Computed values

At the r²SCAN level, Rh2MgLa2 [P4/mbm, tetragonal] shows a CIELAB lightness L* of 80, a colour parameter a* of -1, a colour coordinate b* of 0.00 and a CIE 1976 a,b chroma of 1.

According to r²SCAN, Ti3ScSb2 [I4mm, tetragonal] has an interband ε2 at 3 eV of 12 and an interband ε2 at 5 eV of 8.2.

At the r²SCAN level, Ga2Mn6CN [Fm-3m, cubic] shows a magnetic moment per atom of 0.00 μB per atom.

According to HSE, SnNSe [P2_1/c, monoclinic] has a calculated band-gap energy of 1.46 eV.